DFT results

We ran r²SCAN on Li₂In₂GeS₆ (Cc) and found that its conduction-band Fröhlich electron–phonon coupling constant is 1.36, its E_b (electron polaron) is 47 meV, its electron polaron effective mass is 0.57 mₑ, its hole Fröhlich coupling constant is 2.14, its hole polaron stabilization energy is 76 meV and its m* (hole polaron) is 1.7 mₑ.
We ran r2SCAN+rVV10 and r2SCAN on Ba₄TeSe₂S (Imma) and found that its conduction-band Fröhlich electron–phonon coupling constant is 2.11, its E_b (electron polaron) is 48 meV, its electron polaron effective mass is 0.63 mₑ, its hole Fröhlich coupling constant is 2.61, its hole polaron stabilization energy is 59 meV and its m* (hole polaron) is 1.1 mₑ.